Computed values

crystal & space group & case & functional & result \\
\hline
Pt4Si3Ge & Pm & -3% uniaxial strain along [001] & r²SCAN & near-Fermi-level density of states (DOS, window half-width ≈ 0.2 eV) 0.223 states/eV per atom; energy difference ΔE with respect to the unstrained lattice 8.531 meV atom⁻¹; applied uniaxial stress (σ > 0 for tension) -5.816 GPa \\
VFeSb & P6$_3$/mmc, No. 194 & - & WC & near-Fermi-level density of states (DOS, window half-width ≈ 0.2 eV) 1.331 states/eV per atom \\